With r2SCAN on r2SCAN+rVV10 geometries, we obtain for the adsorbed product of the step O-Ni(C5H5)* + HCOOH → O-Ni(O2CH)* + CpH (earlier: NiCp2 binds at O-H and loses Cp as CpH) on α-cristobalite SiO2 (101) with silanol number αOH = 4.9 nm⁻² (single silanols) (at a coverage of 0.61/nm²) (remark: the product may have lower forms) a change in the vacuum energy level from the adsorbate-free to the adsorbate-covered surface of -0.15 eV.
Calculations on reacted hexafluoroacetylacetone (enol) (split into C5HF6O2 (on In) and H (on O)) on fluorinated bixbyite In2O3(111), with 3.4 bridging F per nm² (coverage 0.56 per nm²) with r2SCAN on r2SCAN+rVV10 geometries (remark: other products may be lower) yield a change in the vacuum energy level from the adsorbate-free to the adsorbate-covered surface of -0.16 eV.